(V_N + 2H) defect near the interface of Al2O3 with the GaN(0001) substrate, 0.9 Å into the GaN from its (000-1) nitrogen-face interface with Al2O3 (interface 2) / DFT-HSE06 (remark: one site in one model; not checked against measurements) / binding energy (positive if bound) relative to 2 separate atoms of interstitial H 5.1 Å into the GaN (Fermi level at mid-gap of GaN): 2.17 eV / binding energy (positive if bound) relative to 2 separate atoms of interstitial H 5.1 Å into the GaN (Fermi level at the CBM of GaN): 2.57 eV
MgAl2O4 (amorphous), one N2 molecule / PBE0-D3(BJ) on r2SCAN+rVV10 geometries (remark: not checked against measurements; a learned potential made the glass; in some cells a lower path may be missing, or the gas is partly an ion, which semilocal DFT favours, or what the saddle joins is unconfirmed, or the top is approximate, as no saddle converged) / 5-cell median of the bottleneck energy on the easiest diffusion path through the glass, relative to the most stable site: 2.90 eV
V_O near the a-SiO2/β-Ga2O3(-201) interface, β-Ga2O3 side of interface 2, 3.0 Å deep, site bound to 4 Ga atoms / TASK (remark: one site in one model; shallow levels aren't counted; includes a wider rearrangement of the stack) / most stable charge state q with Fermi level at the valence-band maximum of β-Ga2O3: 2 e / thermodynamically stable charge state with Fermi level at the conduction band edge of β-Ga2O3: -1 e
first transition state in the aqueous cleavage of the Ge-Ge bond of Ge(GeH3)2(OH)-GeH3 (a cluster model of germanium) by HF2⁻ with NH4⁺, 3 further explicit waters, etchant at 1 mol/L, its parts already together, direct path with no adduct; at this point: Ge-F forms, Ge-Ge breaks and H transfer / ωB97M-V/SMD//B3LYP-D4 / WBI of the Ge–Ge bond to the leaving group: 0.06 / partial charge on the central Ge from IAO population analysis: 0.95 e / IAO charge on the leaving Ge: -0.39 e / WBI of the forming Ge–F bond: 0.56